Calculated properties

According to DFT-PBEsol, AgAlSiS4 [I-4] has a low-frequency dielectric constant of 8.0.
At the DFT-PBEsol level, Hg3Zn3Se3STe2 [Cm] shows a polycrystalline shear modulus in the Voigt-Reuss-Hill approximation of 18.72 GPa, a Young's modulus E in the Hill approximation of 50.23 GPa, a frequency of the highest optical mode at Γ in the computed cell of 286.9 1/cm, an energy relative to the composition-weighted average of Hg3Zn3Se4Te2 and Hg3Zn3S4Te2 in their Cm forms of -3.524 meV per atom, a Poisson's ratio (Voigt–Reuss–Hill average) of 0.342 and an isotropic aggregate VP of 3.373 km s⁻¹.
At the PET-MAD-S 1.6 (machine-learned potential) level, Au3VSe4 [P-43m] shows an isotropic aggregate VP of 2.429 km s⁻¹, a polycrystalline shear wave velocity of 1.268 km s⁻¹ and a Debye temperature from elastic constants of 141.7 K.
According to DFT (r2SCAN), WMoRu4Cu2 [Amm2] has an average volume per atom of 13.5 A^3/atom.
At the DFT-PBEsol level, SrMgCu2Ag2 [P-3m1] (at the lattice parameters of SrMgCu2Zn2) shows a lowest zone-center optical phonon frequency (negative if imaginary) of 55.52 1/cm.
According to EAM (force field), Pt8AgAu [P2/m] has a lowest zone-center optical phonon frequency (negative if imaginary) of 37.54 1/cm.
According to DFT (r2SCAN), Ba3Pt3AlZn2In3 [Cm] has a mean Zn–neighbor distance (6 nearest neighbors) of 2.729 Å and a mean Al–neighbor distance (6 nearest neighbors) of 2.708 Å.
According to DFT (LDA), Ti2SnS6 [P-3m1] (remark: doubtful: it includes the strain energy of another functional's geometry) has a formation energy per atom of -1.11 eV/atom.
At the DFT-PBEsol level, Ba2CuAuO4 [C2/m] shows a formation energy per atom of -1.56 eV/atom.
According to hybrid DFT (HSE06), Ba2STe [P4/mmm] has a lowest zone-center optical phonon frequency (negative if imaginary) of 42.64 1/cm.
At the hybrid DFT (HSE06) level, Zr4Ta4CuAu3 [I4mm] shows a calculated Eg of 0.00 eV.
At the DFT (r2SCAN) level, Nb2W3Ta4 [P-3m1] shows a formation energy per atom of -0.06 eV/atom.
At the PET-MAD-S 1.6 (machine-learned potential) level, Zn4Te3Se [P-43m] shows a lattice thermal conductivity at room temperature, averaged over x, y and z of 16.13 W m⁻¹ K⁻¹ and an orientation-averaged phonon thermal conductivity at room temperature for isotopically pure material of 16.74 W m⁻¹ K⁻¹.
At the DFT-PBEsol level, In3GaSb2As6 [P3m1] (remark: without LO-TO splitting) shows a highest Γ-point phonon frequency of 233 1/cm.
According to hybrid DFT (HSE06), orthorhombic tridymite (silica) [C2221] ((001) plane strained biaxially by +1%, remaining dimensions unchanged) has a ⟨dNN⟩ of 1.606 Å, a shortest O–neighbor distance in the first coordination shell of 1.602 Å and a largest O–ligand distance in the first coordination shell of 1.610 Å.
At the PBEsol0 level, Zn2HfSnO6 [R3] shows a polycrystalline shear modulus in the Voigt-Reuss-Hill approximation of 52.33 GPa, a Young's modulus E in the Hill approximation of 143.3 GPa, a frequency of the highest optical mode at Γ in the computed cell of 678.6 1/cm, an energy relative to the composition-weighted average of ZnSnO3 and ZnHfO3 in their R-3 forms of 19.89 meV per atom, a Poisson's ratio (Voigt–Reuss–Hill average) of 0.369 and an isotropic aggregate VP of 5.699 km s⁻¹.
According to MACE-MPA-0 (machine-learned potential), WSi3C4 [Amm2] (ε_biax = -4.5% in the (001) plane) (remark: without LO-TO splitting) has a highest Γ-point phonon frequency of 767 1/cm.
According to DFT (r2SCAN), RuPdNi2 [P4/mmm] (at the lattice parameters of MnPdNi2) (remark: doubtful: the cells may be in different spin or electronic states, so their differences needn't come from the stated change) has a mean density of states in a window of roughly ±0.2 eV centred on EF of 0.987 states/eV per atom and a mean Fermi speed of 3.029 10⁵ m/s.
According to DFT-PBEsol, Cd4Zn2Se2Te3S [P1] has an average volume per atom of 28.2 A^3/atom.
At the hybrid DFT (HSE06) level, CdIn4As4S [R3m] shows a calculated Eg of 0.48 eV.
According to PBEsol+DMFT, YCoNi3Sn [P2/m] has a calculated Eg of 0.00 eV.
According to hybrid DFT (HSE06), In4GaAs2P3 [R3m] has a calculated lowest direct bandgap of 0.691 eV.
At the DFT (LDA) level, SnSi3 [Pmm2] shows an average volume per atom of 22.4 A^3/atom.
At the SevenNet-l3i5 (machine-learned potential) level, Ag3InAl6 [P-3m1] (remark: doubtful: it relaxed to a cell whose proportions differ from the given one's by over 8%) shows a formation energy per atom of 0.01 eV/atom.
According to LDA+SOC, 1T-tantalum disulfide [P-3m1] has a lowest zone-center optical phonon frequency (negative if imaginary) of 233.6 1/cm.
According to AK13, Sn4Si3Ge3 [Cm] (remark: doubtful) has an average electron effective mass of 0.05 m₀.
At the GFN1-xTB (tight binding) level, Pb2SeTe [Pmm2] (+2.4% uniaxial strain along [010]) shows an E_strain of 11.99 meV per atom and a σ_uniaxial (tensile > 0) of 5.481 GPa.
According to DFT-PBEsol, Al4NAs3 [Amm2] (ε_biax = +1% in the (010) plane) has an E_strain of 1.718 meV per atom and a mean in-plane stress (negative in compression) of 1.430 GPa.
At the hybrid DFT (HSE06) level, MgRh5 [P-62m] (ε_biax = -1% in the (0001) plane) shows an average volume per atom of 13.7 A^3/atom.
According to DFT-PBEsol, Hf2NiGa3 [R-3m] has an average volume per atom of 15.5 A^3/atom.
According to DFT (r2SCAN), LaYRu2Si2 [P4mm] has a mean density of states in a window of roughly ±0.2 eV centred on EF of 0.675 states/eV per atom, an unscreened plasma energy averaged over polarisation directions of 2.772 eV, a bare in-plane plasma frequency ωp,ab of 2.537 eV, a bare c-axis plasma frequency ωp,c of 3.190 eV, a directionally averaged resistivity–mean free path product of 19.43 10⁻¹⁶ Ω m² and a bulk resistivity × MFP, basal plane of 21.61 10⁻¹⁶ Ω m².
According to hybrid DFT (HSE06), Cd8S6SeTe [R3m] has a formation energy per atom of -0.74 eV/atom.